First-principles data

DFT-LDA predicts that CdSnS$_2$ (P4mm, tetragonal) (at 0.5 GPa) has a mean carrier speed at the Fermi energy of 4.559 10⁵ m/s.

r2SCAN+rVV10 predicts that NiAg$_3$ (Pm-3m, cubic) has a mean carrier speed at the Fermi energy of 4.790 10⁵ m/s.

DFT (PBEsol) gives ZrN (P63/mmc) (-1.6% biaxial strain in the (0001) plane) (remark: doubtful) a mean carrier speed at the Fermi energy of 4.882 10⁵ m/s.

PBEsol+D3(BJ) gives ordered Mg$_{0.5}$Hg$_{0.5}$Te (P4/mmm, tetragonal) (remark: doubtful) a mean carrier speed at the Fermi energy of 7.283 10⁵ m/s.

r2SCAN meta-GGA gives half-Heusler NbCoSb (F-43m) (+2.4% biaxial strain in the (001) plane, other dimensions held) a mean carrier speed at the Fermi energy of 2.074 10⁵ m/s, a strain energy per atom of 22.60 meV atom⁻¹ and a direction-averaged in-plane stress σ$_{ip}$ (positive for tension) of 8.298 GPa.

DFT (PBEsol) predicts that L10 NiCu (P4/mmm) has a mean carrier speed at the Fermi energy of 2.791 10⁵ m/s.

LAK gives AlW$_3$ (Fm-3m, cubic) (remark: doubtful) a mean carrier speed at the Fermi energy of 4.440 10⁵ m/s.

DFT (PBE) predicts that InGaNSb (R3m, rhombohedral) (-1% equibiaxial strain in (0001)) (remark: doubtful) has a mean carrier speed at the Fermi energy of 4.311 10⁵ m/s and a strain energy per atom of 2.080 meV atom⁻¹.